Computed values

Mo2 Sc1 in Fd-3m / r2SCAN / r2SCAN plasma frequency: 5.70 eV / 300 K resistivity of 8-nm-wide square nanowires calculated with the r²SCAN functional: 32.7 μΩ-cm / ρ$_{ph}$(77 K) from Ziman's formula with r2SCAN: 3.81 μΩ-cm / Drude relaxation time at 300 K (r2SCAN): 6.5 fs / phonon-limited temperature coefficient of resistivity α (r2SCAN, 300 K): 0.359 % per K / ratio of the largest to the smallest principal resistivity calculated with r2SCAN: 1.00
ordered InAs$_{0.25}$P$_{0.75}$ in Amm2 / r2SCAN+rVV10 / ρ$_{calc}$: 4.98 g/cc / formation energy with respect to competing phases: 4 meV atom⁻¹ / E$_{coh}$ per atom: 3.39 eV per atom
Th3P4-type Ce$_{3}$S$_{4}$ / r2SCAN / volume: 23 Å³ per atom
Si(SeO4)2 in C2/c / r2SCAN+rVV10 / calculated lowest direct bandgap: 3.84 eV